Computed values

We ran r²SCAN on post-perovskite Mn2O3 (Cmcm) and found that its lattice parameter a is 2.853 angstrom, its lattice constant b is 9.439 angstrom, its lattice parameter c is 7.040 angstrom, its ρ_calc is 5.530 g/cc and its ⟨dNN⟩ is 1.961 angstrom. Measurements on Mn2O3 (cubic, Ia-3) find a density of 4.81 g/cm³.
We ran PBEsol on GeHf5N8 (F-43m, cubic) and found that its polycrystalline shear modulus in the Voigt-Reuss-Hill approximation is 108.5 GPa, its Hill-averaged Young's modulus is 280.9 GPa, its elastic tensor component C11 is 355.7 GPa, its elastic tensor component C12 is 163.7 GPa and its elastic tensor component C44 is 117.8 GPa.
When Nb2Fe3Ni (R-3m, rhombohedral) (magnetic ordering: UUD) is calculated with PBEsol, the ⟨dNN⟩ is 2.489 angstrom.
We ran HSE06 on CuPTe3 (P4_2/mnm, tetragonal) ((001)-plane biaxial strain: -2.25%) and found that its electronic DOS in a window of about ±0.4 eV centered on the Fermi energy is 0.293 states/eV per atom.
We ran PBEsol on ScZnAlSn (Pmmm, orthorhombic) and found that its volume is 18.2 Å³/atom.
When YAuSTe (R-3m, rhombohedral) (at the lattice parameters of LaAuSTe) is calculated with SG4, the calculated band-gap energy is 0.00 eV.
We ran r²SCAN on Ni3AgCuGa3 (Pmm2) and found that its electronic DOS in a window of about ±0.2 eV centered on the Fermi energy is 0.464 states/eV per atom.
When LaPtAuIn2 (P4/nmm, tetragonal) is calculated with PET-OMat-S (machine-learned potential) (remark: without LO-TO splitting), the top zone-centre optical mode is 185 cm-1.
When InMgSb (R3m) (-1.2% biaxial strain in the (0001) plane) is calculated with PET-OMat-S (machine-learned potential), the volume is 28.3 Å³/atom.
We ran CAM-B3LYP on Mg2HgS2Te (Cm) and found that its calculated band-gap energy is 4.61 eV.
When Ni3ZnAl2 (P4/mmm, tetragonal) is calculated with RPA@r2SCAN, the ΔHf is -0.50 eV per atom.
When MnGaSn (I4/mmm) (spins ferromagnetic) is calculated with optB86b-vdW, the net magnetization is 0.72 μB/atom.
We ran r²SCAN on PbRuO3 (Pnma, orthorhombic) (under 4 GPa) and found that its net magnetization is 0.40 μB/atom.
When InAlS2 (Cm) is calculated with MACE-MPA-0 (machine-learned potential), the lowest optical phonon frequency at Γ (imaginary shown as negative) is 35.01 cm-1.
When Cs2KRbMg2Cd2Sb4 (Fmm2) is calculated with HSE06, the volume is 35.6 Å³/atom.
We ran LDA on LiO2Cl (Cmcm, orthorhombic) (remark: doubtful: it relaxed to a cell whose proportions differ from the given one's by over 8%) and found that its B0 is 45 GPa.